{"formula": "Ti2NbAl5", "sg": "I4/mmm", "case": "(100) surface, 3.9 Å film", "xc": "DFT-HSE06", "work function Φ [eV]": 4.28}